DFT (r2SCAN) gives intermetallic Hf<sub>3</sub>Mo<sub>2</sub>Pd (#65) a G-modulus of 57.8 GPa, a Young's modulus E of 155 GPa, a Poisson's ratio (μ) of 0.34, a ρ of 12.8 g cm⁻³, an incompressibility K of 164 GPa and an elastic anisotropy (universal index) of 0.15.

DFT (r2SCAN) gives Ba2PdPaO6 (P4/mmm) a cell volume per atom of 15.6 Å³ per atom.

DFT (r2SCAN) gives intermetallic Sc<sub>2</sub>Ru<sub>4</sub>Ga<sub>3</sub> (#12) a second-order elastic constant C<sub>46</sub> of 5.0 GPa.

DFT (r2SCAN) gives intermetallic Sr<sub>3</sub>Ir<sub>7</sub>Zn<sub>2</sub> (#166) a ΔH<sub>f</sub> of -0.36 eV/atom.

hybrid DFT (HSE06) gives NaLi3Rh2O6 (C2/m) a maximum absolute local magnetic moment on Rh (atomic-sphere integration) of 0.57 μ_B and a maximum absolute local magnetic moment on O (atomic-sphere integration) of 0.10 μ_B.

r2SCAN+rVV10 predicts that the silver nickel vanadium selenide Ag<sub>2</sub>NiVSe<sub>4</sub> (#111) has an energy above the ground-state hull of 85 meV atom⁻¹, an E<sub>coh</sub> per atom of 3.77 eV/atom and a ρ of 5.28 g cm⁻³.

r2SCAN+rVV10 shifted to the HSE06 gap gives CsRb2KI4 (P2/m) a n<sub>∞</sub> of 1.70, an ε<sub>∞</sub> of 2.90, a n at 589 nm of 1.74, a static electronic birefringence of 0.002, a birefringence at 589 nm of 0.002 and an Abbe number of 27.

DFT (r2SCAN) gives Mg3PdCu2In3 (P-62m) a width of the hyperbolic region of 0.00 eV and an average interband contribution to Im(ε) in the 800–2500 nm range of 65.

DFT (r2SCAN) gives the barium plutonium oxide BaPu<sub>2</sub>O<sub>6</sub> (#162) a magnetic moment of 0.67 μB per atom.

DFT (r2SCAN) gives C<sub>15</sub>H<sub>15</sub>NO<sub>3</sub>S (#2) a r2SCAN gap without SOC of 3.98 eV.

DFT (r2SCAN) gives intermetallic SrRh<sub>2</sub>Ga<sub>3</sub> (#63) a cell volume per atom of 18.6 Å³ per atom.

DFT (r2SCAN) predicts that MgZrNi4 (F-43m) has an interband contribution to ε<sub>2</sub> at 0.5 eV of 142, an interband contribution to ε<sub>2</sub> at 0.75 eV of 69, an interband contribution to ε<sub>2</sub> at 1 eV of 38, an interband contribution to ε<sub>2</sub> at 1.25 eV of 41, an interband contribution to ε<sub>2</sub> at 1.5 eV of 37 and an interband contribution to ε<sub>2</sub> at 2 eV of 16.